Simulation summary

| crystal | space group | case | theory | remark | ¹⁴N principal hyperfine coupling constant (smallest in magnitude) [MHz] | intermediate-magnitude principal value of the ¹⁴N hyperfine tensor [MHz] | ¹⁴N hyperfine A-tensor eigenvalue with the largest absolute value [MHz] | core-polarization contribution to the ¹⁴N isotropic hyperfine coupling constant [MHz] |
|---|---|---|---|---|---|---|---|---|
| w-AlN | - | N vacancy defect paired with a Ge-for-Al substitution, charge +1, spin 1/2, about Cs symmetry, nucleus: N with 4 Al at 1.86 to 1.92 Å, 4.36 Å from the atom with the most spin, mean of 2 alike | HSE06 | - | 7.61 | 7.67 | 11.4 | -1.02 |
| diamond-cubic Ge | #227 | O interstitial paired with a substitutional N atom, at the measured lattice, charge 0, spin 1/2, about C1 symmetry, nucleus: N with 3 Ge at 1.92 to 1.97 Å, part of the defect, 3.03 Å from the atom with the most spin | HSE06 | - | 34.3 | 34.4 | 46.0 | -3.40 |
| cubic BN | - | B vacancy defect paired with an O-for-N substitution, charge +1, spin 3/2, about C3v symmetry, nucleus: N with 3 B at 1.53 Å, with the most spin, mean of 3 alike | HSE06 | a state with opposed spins is lower; not HSE06's ground state | 0.68 | 0.72 | 39.9 | -13.1 |
| monoclinic ZrO2 | - | Y-for-Zr substitution paired with a N-for-O substitution, charge +3, spin 1/2, on the O site with 3 Zr at a mean 2.09 Å, about C1 symmetry, nucleus: N with 2 O at 1.34 to 1.36 Å and 2 Zr at 2.42 to 2.62 Å, part of the defect and with the most spin | HSE06 | - | 0.38 | 1.93 | 122 | -39.7 |
| wurtzite GaN | #186 | Ga interstitial paired with a Cd-for-Ga substitution, charge +1, spin 1/2, about Cs symmetry, nucleus: N with 5 Ga at 2.00 to 2.17 Å, 2.02 Å from the atom with the most spin, mean of 2 alike | HSE06 | this charge is never the stable one | 31.4 | 31.5 | 39.8 | -2.15 |
| wurtzite ZnO | #186 | S-for-O substitution paired with a N-for-O substitution, charge +2, spin 1/2, about C1 symmetry, nucleus: N with 1 S at 1.67 Å and 3 Zn at 2.05 to 2.09 Å, part of the defect and with the most spin | HSE06 | - | -5.37 | -5.98 | 61.1 | -22.7 |
| monoclinic ZnGaInO4 | #10 | W-for-In substitution paired with a N-for-O substitution, Ga and Zn ordered in rows, charge +1, spin 1/2, on the In site with 6 O at a mean 2.19 Å and the O site with 1 Ga and 3 In at a mean 2.15 Å, about Cs symmetry, nucleus: N with 1 W at 1.80 Å, 1 Ga at 2.04 Å and 2 In at 2.37 Å, part of the defect, 1.8 Å from the atom with the most spin | HSE06 | sensitive to the k-mesh | -0.57 | -4.73 | -5.00 | 3.00 |
| sinoite (Si2N2O) | - | B-for-Si substitution paired with an Al-for-Si substitution, charge +1, spin 3/2, about C1 symmetry, nucleus: N with 1 B at 1.66 Å and 2 Si at 1.81 to 1.82 Å, 2.58 Å from the atom with the most spin | HSE06 | - | -0.91 | -1.87 | 35.3 | -12.6 |